Computed values

Formula & Functional & Density of states within about 0.2 eV of the Fermi level [states/eV per atom] & Mean Fermi velocity [10⁵ m/s] \\
\hline
fluorite-type Sn$_{2}$Pt & PBE+SOC & 0.382 & 8.213 \\